Computed values

r2SCAN gives orthorhombic LaPd5Sb2 (Immm, #71) a distance between the nearest palladium and antimony atoms of 2.58 angstrom and a distance between the nearest lanthanum and palladium atoms of 3.35 angstrom. r²SCAN+U shifted to the HSE06 gap predicts that Mn3SnO8 (P2) has a static index of refraction (electronic only) of 2.60, an ε_∞ of 6.78, a real part of the complex refractive index at 589 nm of 2.85, a Δn (long-wavelength limit) of 0.091, an optical birefringence at 589 nm of 0.100 and an optical absorption edge at 1 μm⁻¹ (direct transitions only) of 2.42 eV. r2SCAN predicts that CaZn(CO3)2 (R-3) has a splitting of the top two valence bands of 0.17 eV. r2SCAN predicts that orthorhombic BaAu3Al (Immm, #71) has a DOS(E_F) (with SOC) of 0.38 per eV per atom. GW (G0W0 from r²SCAN) predicts that rutile SnO2 has a computed energy gap of 3.3 eV. When it is measured, the band gap is 3.6 eV (bulk). r2SCAN predicts that cubic NiMnTe (F-43m, #216) has a wavelength of the dip in reflectivity of 400 nm and a reflectivity at the dip wavelength of 42 %. r²SCAN+rVV10 gives monoclinic K4CuAgSb2 (C2/m, #12) a cell volume per atom of 32 A^3/atom. r2SCAN predicts that hexagonal Y3CoGa3Si2 (P-62m, #189) has a magnetic moment per atom of 0.0 Bohr magnetons per atom. r²SCAN shifted to the HSE06 gap predicts that cubic Cs2LiInF6 (Fm-3m, #225) has an optical absorption edge at 10 μm⁻¹ (direct transitions only) of 8.09 eV, an optical absorption coefficient for vertical transitions at a wavelength of 589 nm of 0.00 per μm and an ideal solar cell efficiency for a 0.5 μm thick absorber with direct absorption only of 0.0 %. r2SCAN gives hexagonal Sr4Pt9Al13 (P-6m2, #187) an average Bader charge of Sr of 1.39 e, an average Bader charge of Pt of -3.18 e and an average Bader charge of Al of 1.78 e. r2SCAN predicts that tetragonal Sr2NiSbN (P4/mmm, #123) has a formation energy from the elements of -0.8 eV/atom. r2SCAN predicts that orthorhombic Sc5Ru6Al (Immm, #71) has a distance between the nearest scandium and ruthenium atoms of 2.66 angstrom and a distance between the nearest ruthenium and aluminum atoms of 2.69 angstrom.